{"formula": "rutile titanium dioxide", "case": "Rh_Ti center, charge +2, spin 3/2, about C2 symmetry", "xc": "DD-PBE0 on HSE06 geometries", "remark": "the ground state is unsure", "N↑ − N↓ summed over all O atoms [electrons]": 1.77, "N↑ − N↓ summed over all Rh atoms [electrons]": 1.28, "N↑ − N↓ summed over all Ti atoms [electrons]": -0.06}